First-principles data

corundum-type In2O3 (space group R-3c) by SCAN (remark: doubtful: it includes the strain energy of another functional's geometry) => energy difference ΔE with respect to the Ia-3 phase 20.01 meV/atom